Task: estimate the r2SCAN with HSE06 band edges result for a S-for-O substitution in polar orthorhombic zirconia (site 4a at 0.13 0.43 0.36, in the growth that favours it most).
Answer: formation energy with Fermi level in mid gap 2.21 eV

Q: What does r2SCAN with HSE06 band edges give for H at an interstitial site in Sm(SeO3)Cl (space group Pnma, No. 62) (in equilibrium with the phases into which the crystal would decompose)?
A: The formation energy with Fermi level in mid gap is 1.42 eV.

Q: What does r2SCAN with HSE06 band edges give for the O self-interstitial in BaSi(PO4)2 (space group C2/m, No. 12) (in the growth that favours it most) (remark: further charges may be stable)?
A: The formation energy with Fermi level in mid gap is 2.59 eV.

Task: estimate the r2SCAN result for the (11-1) surface of SrTiO3 (space group P21/m) (ending in O over 2 O, from the bulk band edges).
Answer: electron affinity 1.92 eV
As measured, SrTiO3 (Pm-3m) has an electron affinity of 3.9 eV.